First-principles data

Calculations on Ba₂Ta₂O₇ in Imma, No. 74 (biaxial ε∥ = +2.25%, (010) plane) with PBE yield a calculated band gap Eg of 2.95 eV.